First-principles data

With r²SCAN+rVV10, we obtain for the reaction Si-H* + PO(OMe)3 → Si-PO(OMe)2* + MeOH (ligand exchange on a hydrogen-ended surface) on dimerized silicon (100)-(2×1) with one Si–H bond per dimer atom (1.18 nm² cell) (remark: its k-points omit Γ, so the gap may be too wide) a lowest unoccupied level of the slab (after the step, with any gaseous product gone, relative to vacuum) of -3.23 eV.
Calculations on the reaction O-Ta(NMe2)4* + H2O → O-Ta(NMe2)3(OH)* + HNMe2 (co-reactant's ligand exchange; following O-H* + Ta(NMe2)5 → O-Ta(NMe2)4* + HNMe2; the grafted Ta is bonded to one O of the surface) on hydroxylated α-Al2O3(0001) surface bearing 15.3 bridging OH per nm² (1.37 nm² cell) with HSE06-D3(BJ)//r²SCAN+rVV10 yield a lowest unoccupied level of the slab (after the step, with any gaseous product gone, relative to vacuum) of -0.99 eV.